Calculated properties

formula	system	theory	remark	result
α-cristobalite SiO2(101) with 4.9 single silanols per nm²	C atom (in C10H15Sr; bonded to 3 H and C; one of 5 alike) of reacted Sr(C5Me5)2 (split into C10H15Sr (on O) and C10H16 (with H from the slab, with no bond to the surface)), coverage 0.61 per nm²	r2SCAN ΔSCF on r2SCAN+rVV10 geometries	not checked against measurements; other products may be lower	core-level C 1s binding-energy shift (relative to C bonded to 3 H and C in gaseous Sr(C5Me5)2) -0.43 eV; initial-state part of the C 1s shift (relative to C bonded to 3 H and C in gaseous Sr(C5Me5)2) 0.25 eV; final-state (screening) part of the C 1s shift (relative to C bonded to 3 H and C in gaseous Sr(C5Me5)2) -0.68 eV
hydroxylated monoclinic HfO2(-111), with 2.3 terminal OH and 2.3 bridging OH per nm²	C atom (in C7H11NZr; bonded to 3 H and N; one of 2 alike) of the adsorbed product of the step O-H* + O-Zr(C5H5)(NMe2)2* → (O)2Zr(C5H5)(NMe2)* + HNMe2 (earlier: ZrCp(NMe2)3 binds at O-H and loses NMe2 as HNMe2), coverage 0.76 per nm²	r2SCAN ΔSCF on r2SCAN+rVV10 geometries	not checked against measurements; the product may have lower forms	ΔEB(C 1s) vs. gas-phase CpZr[N(CH3)2]3 (C bonded to 3 H and N) -0.47 eV; initial-state part of the C 1s shift (relative to C bonded to 3 H and N in gaseous ZrCp(NMe2)3) 0.56 eV; final-state (screening) part of the C 1s shift relative to C bonded to 3 H and N in gaseous ZrCp(NMe2)3 -1.03 eV
hydroxylated α-Al₂O₃(0001) surface with 15.3 bridging OH groups per nm²	C atom (in a molecule with no bond to the surface; bonded to 3 H and C; one of 2 alike) of intact adsorbed 3-hexyne, coverage = 0.73/nm2	HSE06 ΔSCF on r2SCAN+rVV10 geometries	not checked against measurements	core-level C 1s binding-energy shift (relative to C bonded to 3 H and C in gaseous hexyne) -0.96 eV